First-principles data

[PBEsol] Zr4Hf4CN (C2/m): mean distance from N to its 6 nearest neighbours = 2.245 Å, mean distance from C to its 6 nearest neighbours = 2.249 Å